DFT results

Task: estimate the DFT (r2SCAN) result for Ir7In (Fm-3m).
Answer: volume per atom 15 Å^3/atom